{"formula": "3R-MoS2", "sg": "R3m", "case": "Ag on Mo's site", "xc": "DD-RSH-CAM", "remark": "a lower state may be missing", "lowest stable charge [e]": -2}
{"formula": "GaAl₃P₄", "sg": "#215", "case": "Cr_Al center, chemically ordered alloy", "xc": "r2SCAN with HSE06 band edges", "remark": "a charge may not be stable; this method missed its lab check", "lowest stable charge [e]": -2}
{"formula": "orthorhombic antimony(III) selenide", "sg": "#62", "case": "Niᵢ center", "xc": "hybrid DFT (HSE06)", "remark": "a lower state may be missing; a further charge may be stable; this method missed its lab check", "lowest stable charge [e]": 0.00}
{"formula": "GaAlSb2", "sg": "P-4m2", "case": "As on Ga's site, an ordered alloy", "xc": "hybrid DFT (HSE06)", "lowest stable charge [e]": 0.00}
{"formula": "ScAl₇N₈", "sg": "Cm", "case": "bismuth dopant on an aluminum site, an ordered alloy, on the 2a site with 4 N neighbours at a mean 1.91 Å", "xc": "DD-RSH-CAM", "remark": "a charge may not be stable; a further charge may be stable", "lowest stable charge [e]": -4}
{"formula": "Mg3CdTe4", "sg": "P-43m", "case": "interstitial Ag, an ordered alloy", "xc": "r2SCAN+rVV10 with HSE06 band edges", "remark": "a lower state may be missing; the guest may have taken a host atom's site", "lowest stable charge [e]": -1}
{"formula": "zinc-blende BP", "sg": "F-43m", "case": "Ir on B's site", "xc": "hybrid DFT (HSE06)", "lowest stable charge [e]": -1}
{"formula": "BiSbTe₃", "sg": "#10", "case": "Crᵢ center, chemically ordered alloy", "xc": "r2SCAN+rVV10 with HSE06 band edges", "remark": "a lower state may be missing; a further charge may be stable; this method missed its lab check", "lowest stable charge [e]": 0.00}